{"formula": "4H-SiC", "case": "Li_i, 4H host, defect charge +1", "xc": "hybrid DFT (HSE06)", "Li–C distance to the 4 nearest C neighbors [angstrom]": 1.88, "Li–C bond-stretching force constant (4 nearest C neighbours) [eV/Å²]": 5.2, "Li–Si distance to the 6 nearest Si neighbors [angstrom]": 2.25, "Li–Si bond-stretching force constant (6 nearest Si neighbours) [eV/Å²]": 5.0}
{"formula": "SiOCH model surface of methylated a-SiO2 (2.8 Si-CH3/nm², 1.4 OH/nm²)", "case": "reaction O-H* + Si3H8 → O-SiH(SiH3)2* + H2, 1.45 nm² supercell", "xc": "HSE06-D3(BJ)//r2SCAN+rVV10", "remark": "not checked against measurements; one patch of a glass that a learned potential made; the slab may have a lower form", "reaction energy to the adsorbed products, relative to the separated reactants [eV]": -1.12, "reaction energy to the fully separated products, referenced to the separated reactants [eV]": -1.05, "gaseous product desorption energy [eV]": 0.08}
{"formula": "the gas-phase dissociation CF2=CFCH=CH2 → CH2CCFCF2 + H", "case": "parent molecule: 1,1,2-trifluoro-1,3-butadiene", "xc": "r2SCAN-D4//ωB97X-D3(BJ)", "remark": "not checked against measurements", "bond strength (BDE, 0 K) [eV]": 4.21}
{"formula": "InGaZnO4 (amorphous)", "case": "11 O atoms (those within 4 Å of the defect) at an O vacancy (charge 0; the missing O was bonded to 2 Ga and 1 Zn; nearest metals Ga at 1.3 Å, Zn at 1.9 Å, Ga at 2.5 Å, Ga at 3.1 Å and Zn at 3.4 Å)", "xc": "DFT (r2SCAN)", "remark": "not checked against measurements; a learned potential made the glass", "mean initial-state O 1s core-level shift (CLS) in binding energy vs. the same atoms without the defect [eV]": 0.04}
{"formula": "the gas-phase dissociative ionization e⁻ + Ti(GeH3)Cl3 → Ti(GeH3)Cl2⁺ (rearranged) + Cl + 2 e⁻", "xc": "B2GP-PLYP-D3(BJ)//ωB97X-D3(BJ)", "remark": "not checked against measurements; a ground state's spin is unsure", "0 K thermochemical threshold energy [eV]": 12.02}
{"formula": "amorphous oxide with a metal composition of In:Ga:Zn = 1:3:2", "case": "O atom (bonded to 2 Ga and 1 Zn at 1.85 to 1.93 Å), sample 5, generated by quenching, no defect introduced", "xc": "HSE06 on r2SCAN geometries", "remark": "such values missed their lab check; a learned potential made the glass", "nuclear quadrupole coupling constant C_Q of ¹⁷O [MHz]": 6.13}
{"formula": "isolated system of one neutral chlorine atom and one neutral rubidium atom", "case": "lowest state found, E(AB) − E(A) − E(B)", "xc": "scalar-relativistic PBE0", "remark": "not checked against measurements", "pair interaction energy at an interatomic distance of 0.5 Å [eV]": 1220.9, "pair interaction energy at an interatomic distance of 0.6 Å [eV]": 694.1, "pair interaction energy at an interatomic distance of 0.7 Å [eV]": 433.3, "pair interaction energy at an interatomic distance of 0.8 Å [eV]": 285.4, "pair interaction energy at an interatomic distance of 0.9 Å [eV]": 191.9, "pair interaction energy at an interatomic distance of 1 Å [eV]": 128.8}
{"formula": "orthorhombic Al3Ni", "sg": "#62", "case": "Va_Ni", "xc": "r2SCAN + defect scattering theory", "remark": "not checked against measurements", "Tr(Δρ_0)/(3c) (c → 0) [μΩ cm per at.%]": 13.6, "residual resistivity increase per at.% of defects along [100], dilute limit [μΩ cm per at.%]": 15.6, "residual resistivity increase per at.% of defects along [010], dilute limit [μΩ cm per at.%]": 10.4, "residual resistivity increase per at.% of defects along [001], dilute limit [μΩ cm per at.%]": 14.8}
{"formula": "gas-phase reaction Ga(nPr)3 → Ga(nPr)2 + nPr", "xc": "PBE0-D3(BJ)", "remark": "not checked against measurements", "bond dissociation enthalpy, ΔH_298 [kJ mol⁻¹]": 287.4, "molar reaction entropy Δ_rS_m at 298 K and 1 bar [J/(mol K)]": 215}
{"formula": "monoclinic HfO2", "sg": "#14", "case": "Ir_i, overall spin moment 1 μB when the defect charge is 0, 0 μB when it is -1, metastable arrangement when it is -1", "xc": "hybrid DFT (HSE06)", "remark": "one charge is never the lowest (negative U); from an extrapolated curve; such barriers missed their lab check, and real ones can be far lower", "electron capture barrier E_b (classical, CCD, initial charge state q = 0) [eV]": 0.03}
{"formula": "(2×1) Si(100) with one hydrogen atom chemisorbed on each atom of the surface dimers", "case": "etch step (*Si)2(*SiH)SnF + HF(g) → (*Si)(*SiH)SnF2 + *SiH (HF breaking the Sn-Si back bond; Sn in place of the reacting Si atom), 1.18 nm² surface cell", "xc": "rev-vdW-DF2//r2SCAN+rVV10", "remark": "not checked against measurements", "reactant adsorption energy (negative if bound) [eV]": -0.59, "reaction energy ΔE_r (product relative to isolated reactants) [eV]": -0.04}
{"formula": "surface dissociation step CNH2* + * → CNH* + H* on Al/Ni-terminated NiAl(110)", "xc": "harmonic transition-state theory on rev-vdW-DF2", "remark": "this method missed its lab check on barriers", "decadic logarithm of the forward rate coefficient in s⁻¹ at 200 °C": 0.7, "decadic logarithm of the forward rate coefficient in s⁻¹ at 300 °C": 2.8, "decadic logarithm of the forward rate coefficient in s⁻¹ at 400 °C": 4.2, "common logarithm of the rate constant of the back reaction in s⁻¹ per site, at 300 °C and unit coverages": 0.9}
{"formula": "Mg_Si in the Mo(110)/a-SiO2/Mo(110) stack with 1.8 excess O per nm²", "case": "in a-SiO2, 3.2 Å from the outermost atomic plane of the electrode at interface 1, coordinated by 4 O, 8.9×10¹³ cm⁻²", "xc": "DFT-PBEsol", "remark": "one site in one model; includes another atom's leaving its site; includes a wider rearrangement of the stack; not checked against measurements", "formation energy at the electrode's Fermi level (against hcp Mg and Si) [eV]": -2.18}
{"formula": "gas-phase dissociative ionization e⁻ + SiH(NMe2)2 → Si(NMe2)2⁺ + H + 2 e⁻", "xc": "B2GP-PLYP-D3(BJ)//ωB97X-D3(BJ)", "remark": "not checked against measurements", "0 K thermochemical threshold energy [eV]": 9.21}
{"formula": "In2O3 (amorphous)", "case": "O atom (bonded to 3 In; 3.08 Å from the defect) (the lower in coupling of 2 such) at an O vacancy holding one H (charge -1; as H on metal; the missing O was bonded to 3 In; nearest metals In at 2.1 Å, In at 2.4 Å, In at 2.5 Å, In at 3.2 Å and In at 3.6 Å)", "xc": "HSE06 on r2SCAN geometries", "remark": "such values missed their lab check; a learned potential made the glass; it may ionize in a larger cell; metals trap two of the electrons, and in HSE06 such forms are almost never as stable as charge +1; includes a lasting rearrangement of the glass", "nuclear quadrupole coupling constant C_Q of ¹⁷O [MHz]": 3.75}
{"formula": "gas-phase reaction LaCl3 → LaCl2 + Cl", "xc": "a collision-limit estimate on CCSD(T)//PBE0-D3(BJ)", "remark": "not checked against measurements", "upper bound on log10(k∞/s⁻¹) at 200 °C": -39.5, "upper bound on log10(k∞/s⁻¹) at 300 °C": -29.7, "upper bound on log10(k∞/s⁻¹) at 400 °C": -22.8}